1. Sc3ZrIr2Rh2 [No. 99]: DFT (PBEsol) computed electronic band gap 0.0 eV
2. Mg3Cd2HgSe6 [P3m1]: hybrid DFT (HSE06) computed electronic band gap 1.6 eV
3. Mn2MoN [No. 160], (11-20) plane strained biaxially by +1%: DFT (PBEsol) computed electronic band gap 0.0 eV
4. CrWPt6 [P-6m2]: HISS computed electronic band gap 0.0 eV
5. Ge2H4O2SSe [No. 7]: optB88-vdW computed electronic band gap 2.1 eV
6. Li2MgGe [No. 216]: hybrid DFT (HSE06) computed electronic band gap 0.4 eV
7. SrCuF6 [No. 166]: MS-PBEl computed electronic band gap 0.0 eV
8. HfAlS2 [R-3m], on the lattice of HfInS2: DFT (r2SCAN) computed electronic band gap 0.0 eV